Task: estimate the B3LYP-D4/C-PCM with no outer waters result for the [Zn(C2H3N3)(H2O)5]2+ cation in aqueous media (octahedral, singlet, ligand bound by 1 ring N, protonated at ring N; ligand, in any protonation state: 1,2,3-triazole).
Answer: Zn–N(ring) bond length 2.101 Å, shortest Zn–OH2 bond length 2.136 Å and longest Zn–O(aqua) distance 2.157 Å